{"compound": "a single Cu adatom on one layer of pseudomorphic Cu on Pt(111)", "method": "RPBE", "remark": "not checked against measurements; the added element's arrangement is assumed", "adatom migration barrier for hopping in the most favorable direction [eV]": 0.066, "activation energy for adatom exchange with a surface atom [eV]": 0.567}
{"compound": "single zinc atom on the (100) face of rhodium", "method": "PBEsol", "remark": "the same calculation in r2SCAN+rVV10 missed its lab check on barriers", "adatom migration barrier for hopping in the most favorable direction [eV]": 0.650}
{"compound": "single Ag adatom on W(110) with both in-plane lattice constants reduced by 1.5%", "method": "r2SCAN+rVV10", "remark": "not checked against measurements", "adatom migration barrier for hopping in the most favorable direction [eV]": 0.211}
{"compound": "single iron atom on the (211) face of molybdenum", "method": "RPBE", "remark": "the same calculation in r2SCAN+rVV10 missed its lab check on barriers", "adatom migration barrier for hopping in the most favorable direction [eV]": 0.432, "activation energy for adatom exchange with a surface atom [eV]": 1.367}
{"compound": "single adsorbed silver atom on (111)-oriented gold strained 1.5% in biaxial tension", "method": "r2SCAN+rVV10", "remark": "not checked against measurements", "adatom migration barrier for hopping in the most favorable direction [eV]": 0.092}
{"compound": "a single Zn adatom on Si(100)-(2×1), with one Cl on each dimer atom", "method": "HSE06//r2SCAN+rVV10", "remark": "the same calculation in r2SCAN+rVV10 missed its lab check on barriers", "adatom migration barrier for hopping in the most favorable direction [eV]": 0.416}
{"compound": "single W adatom on Cu(111) with Mn in a quarter of its top layer", "method": "RPBE", "remark": "not checked against measurements; functionals disagree on its spin; the added element's arrangement is assumed", "adatom migration barrier for hopping in the most favorable direction [eV]": 0.799, "activation energy for adatom exchange with a surface atom [eV]": 1.099}
{"compound": "single silicon atom on the (100) face of silver", "method": "PBEsol", "remark": "the same calculation in r2SCAN+rVV10 missed its lab check on barriers", "adatom migration barrier for hopping in the most favorable direction [eV]": 0.967, "activation energy for adatom exchange with a surface atom [eV]": 0.453}
{"compound": "single adsorbed tungsten atom on (110)-oriented tantalum strained 3% in biaxial tension", "method": "RPBE", "remark": "not checked against measurements", "adatom migration barrier for hopping in the most favorable direction [eV]": 0.882}
{"compound": "single copper atom on the (111) face of aluminum", "method": "PBEsol", "remark": "the same calculation in r2SCAN+rVV10 missed its lab check on barriers", "adatom migration barrier for hopping in the most favorable direction [eV]": 0.025}